amorphous Si3N4 with 4.3 NH2 and 4.3 NH per nm², reaction phenol → OPh* + H* (by O-H scission, opening one of the surface's Si-N bonds), 1.16 nm² cell, gas at 10 Pa by transition-state theory on r2SCAN+rVV10 (remark: this method missed its lab check on sticking probabilities; its edge-sharing tetrahedra may be unusually reactive; one patch of a glass that a learned potential made; the product can fall back, so it assumes a further step that takes 1 s; the slab has a lower form) -> log10 of the site-normalised net rate (s⁻¹) at 150 °C, parallel reactions not considered -2.9, log10 of the site-normalised net rate (s⁻¹) at 250 °C, parallel reactions not considered -2.5, log10 of the site-normalised net rate (s⁻¹) at 350 °C, parallel reactions not considered -2.6, log10 of the site-normalised net rate (s⁻¹) at 450 °C, parallel reactions not considered -3.9
gas-phase dissociative ionization e⁻ + MoOCl(NEtMe) → MoCl(NEtMe) + O⁺ + 2 e⁻ by B2GP-PLYP-D3(BJ)//ωB97X-D3(BJ) (remark: not checked against measurements; a ground state's spin is unsure) -> thermochemical reaction threshold ΔE(0 K) 20.42 eV
bcc W(110) / one sheet of 2H-MoS2 / bcc W(110) junction, layers listed bottom up, coincidence at 6:5:6 surface cells, strain ≤ 1.2%, successive twists 19° then 19° between close-packed directions, zigzag direction for the 2D sheet by LAK + Landauer transport (remark: the same calculation in r2SCAN missed its lab check on sharp joins of pure metals; an idealized interface) -> specific resistance 3.61 fΩ m², mean electron reflectivity 72.3 %, area-normalised Landauer conductance, G/A 0.2005 ×10¹⁵ S/m²
freestanding (100)-oriented cubic Fm-3m HfO2 thin film with a thickness of 8 cation layers, clean surface, symmetry-constrained by LDA on r2SCAN+rVV10 geometries (remark: not checked against measurements) -> E_rel of the parent crystal (reference: bulk monoclinic P21/c) 166.0 meV per cation
SiCl4 adsorbed on fluorinated β-Ga2O3(010), with 2.9 terminal F and 8.7 bridging F per nm², coverage 0.73 per nm², intact by ωB97M-V//r2SCAN+rVV10 (remark: not checked against measurements; the surface is metastable, as it has a lower form; at best metastable, as a reacted form is lower in r2SCAN+rVV10) -> Ead (negative values indicate attraction to the surface) -0.73 eV
bond scission of adsorbed SiI3OH that gives SiI3* and OH* on Si-terminated WSi2(112) with the tetragonal crystal structure by optB88-vdW//rev-vdW-DF2 (remark: not checked against measurements) -> ΔE of reaction with adsorbates at infinite separation -1.40 eV
p(2×2) asymmetric-dimer reconstruction of clean Si(100), C atom (bonded to H and 2 C) of intact adsorbed acetylacetone (enol), at a coverage of 0.85/nm² by r2SCAN ΔSCF on r2SCAN+rVV10 geometries (remark: not checked against measurements; at best metastable, as a reacted form is lower) -> C 1s binding energy shift relative to C bonded to H and 2 C in gas-phase acetylacetone -1.14 eV, initial-state part of the C 1s shift (relative to C bonded to H and 2 C in gaseous Hacac) 0.73 eV, final-state (screening) part of the C 1s shift (relative to C bonded to H and 2 C in gaseous Hacac) -1.87 eV
bare CoSi2(111), ending in a Si-Co-Si trilayer, N atom (in C8H24N4Ta; bonded to 2 C and Ta; one of 3 alike) of reacted Ta(NMe2)5 (split into C8H24N4Ta (on Co and Si) and C2H6N (on Si)), coverage 0.91 per nm² by PBEsol ΔSCF on r2SCAN+rVV10 geometries (remark: its lab check passed, but had no case like this; other products may be lower) -> N 1s core-electron binding energy (CEBE) from EF on a scale anchored to one measured line 398.21 eV
free-standing (110) film of 10 cation layers cut from zinc blende (F-43m) AlN, Miller indices referred to a 4.4 × 4.4 × 4.4 Å cell, 2×2 surface cell, 5 H2O adsorbed per 54 Å² cell on each surface by r2SCAN+rVV10 (remark: not checked against measurements) -> surface excess stress parallel to the cell edge of length 6.17 Å (positive values indicate tension) 1.18 N/m, surface stress perpendicular to the 6.17 Å cell edge (tensile positive) -0.16 N/m, magnitude of the shear component of the surface stress along the 6.17 Å axis 0.00 N/m
free-standing (011) slab of polar orthorhombic (Pca21) Hf0.5Zr0.5O2 with 8 cation layers, [001] polar axis, Hf and Zr on alternating atomic planes, NH3 adsorbed on both surfaces at 3 per 37 Å² each by r2SCAN+rVV10 (remark: not checked against measurements) -> mean metal–NH2 distance for NH2 bonded to 1 metal atom at the negative polar face 2.21 Å, mean Bader charge of NH2 ligands bound to 1 cation on the face at the negative end of the polarization -0.64 e, mean metal–NH3 distance for NH3 bonded to 1 metal atom at the negative polar face 2.35 Å, mean Bader charge of NH3 ligands bound to 1 cation on the face at the negative end of the polarization 0.04 e, mean cation–O bond length for 2-coordinate O on the negatively polarized surface 2.05 Å, mean net atomic charge from Bader analysis for oxygen bonded to 2 cations on the face at the negative end of the polarisation -1.29 e
the reaction cyclo[CCH(O)CH2CH2CCHCH2CH]* + O* → cyclo[CCH(O)CH2CH2CCHCHCH]* + OH* on Rh(111) by RPBE//rev-vdW-DF2 -> energy barrier measured from the isolated adsorbed reactants 1.47 eV
amorphous In-Ga-Zn-O (In:Ga:Zn = 3:1:2), Ga atom (bonded to 4 O; 3.58 Å from the defect) at an O vacancy (charge +2; the missing O was bonded to 1 In and 2 Zn; nearest metals Zn at 2.2 Å, In at 2.6 Å, Zn at 2.9 Å, Zn at 3.2 Å and In at 3.2 Å) by LAK on r2SCAN geometries (remark: such values missed their lab check; a learned potential made the glass) -> ⁷¹Ga C_Q -12.7 MHz
extra H atom at an interstitial site in an Ru(0001)/a-HfO2/Ru(0001) sandwich, 1.1 Å from the terminating plane of the electrode at interface 1, density per area 10.5×10¹³ cm⁻² by DFT-r2SCAN (remark: one site in one model; not checked against measurements) -> formation energy with the electron reservoir at the electrode Fermi level and H2 molecules as the atomic reservoir -0.50 eV
solid Al(C3H9As)Cl3 (C3H9As has SMILES C[As](C)C), molecular crystal, SG P21/m, 2 f.u./primitive cell, hypothetical packing modeled on the Ga analog by r2SCAN+rVV10//rev-vdW-DF2 (remark: the same calculation in rev-vdW-DF2 missed its lab check on differences between like compounds; melting and decomposition are ignored) -> log10(p_vap/Pa) at 25 °C -1.7, log10(p_vap/Pa) at 50 °C -0.4, log10(p_vap/Pa) at 100 °C 1.8, log10(p_vap/Pa) at 150 °C 3.5, subl. temp. (VP = 1 mmHg) 382 K
gas-phase dissociative electron attachment e⁻ + Nb(NtBu)(NEt2) → Nb(NtBu)⁻ + NEt2 by B2GP-PLYP-D3(BJ)//ωB97X-D3(BJ) (remark: not checked against measurements; a ground state's spin is unsure; spin-contaminated) -> thermochemical reaction threshold ΔE(0 K) 2.69 eV
the gas-phase dissociative ionization e⁻ + SiH3(OH) → SiH3⁺ + OH + 2 e⁻ by ωB97M-V//ωB97X-D3(BJ) (remark: not checked against measurements) -> thermochemical reaction threshold ΔE(0 K) 13.23 eV
gas-phase reaction SiH2(NHtBu)2 + H2O → SiH(NHtBu)2(OH) + H2 by PBE0-D3(BJ) (remark: not checked against measurements; the barrier from the reactants' complex may be much higher) -> one-step activation enthalpy at 298 K relative to the separated reactants 111.3 kJ/mol, entropy of the transition state relative to the separated reactants at 298 K and 1 bar, single step -160 J/(mol K)
HfSb (P213), DFT-r2SCAN optimised crystal structure by DFT-HSE06 -> ⟨vF⟩ 7.07 ×10⁵ m/s
AlClI3(ads) → AlClI2(ads) + I(ads) on Al-terminated γ-TiAl(110) by rev-vdW-DF2 (remark: this method puts whole depositions too far uphill; a bond is so stretched that an adsorbate may be little more than its pieces) -> ΔE of reaction with adsorbates at infinite separation -0.63 eV
the reaction SiH2SiH2* → 2 SiH2* on Si/Ti-terminated C54-TiSi2(131) (axes a < b < c) by r2SCAN+rVV10//rev-vdW-DF2 (remark: the same calculation in rev-vdW-DF2 missed its lab check; the saddle has no imaginary mode on a rigid slab; the barrier may be too low, as DFT didn't follow the whole path) -> activation energy from the adsorbed reactant 0.22 eV
amorphous In-Ga-Zn-O (In:Ga:Zn = 4:2:3), In atom (bonded to 6 O at 2.10 to 2.39 Å), quenched sample no. 1, free of defects by HSE06 on r2SCAN geometries (remark: such values missed their lab check, which had only other elements; a learned potential made the glass) -> ¹¹⁵In quadrupolar coupling constant C_Q -238 MHz
copper (Fm-3m), Al on a lattice site (Al_Cu) by RPBE + defect scattering theory -> Δρ0/c in the dilute limit 1.12 μΩ cm per at.%
Ru cluster (n = 6) deposited on α-cristobalite SiO2(101) with 4.9 Q³ (single) silanols per nm², lowest-energy structure found, unreacted with the surface by r2SCAN+rVV10 (remark: this method missed its lab check; may include a change of the surface itself; rests on an intact structure that is metastable against reacting with the surface) -> energy released per atom when isolated adatoms aggregate into the cluster (positive if exothermic) 2.85 eV, energy per metal atom referenced to the bulk phase of the metal 3.06 eV, binding energy per atom relative to free atoms (positive = bound) 3.61 eV, energy cost of dividing into two surface-bound clusters with 4 and 2 atoms 5.27 eV, energy cost of dividing into two surface-bound clusters with 3 and 3 atoms 5.29 eV
Ni6 cluster on freestanding monolayer MoS2 with one in 16 top S atoms missing, lowest-energy structure found, unreacted with the surface by HSE06+D3(BJ)//r2SCAN+rVV10 (remark: the same calculation in r2SCAN+rVV10 missed its lab check; the program warned about an electronic state) -> binding energy per atom relative to free atoms (positive = bound) 2.89 eV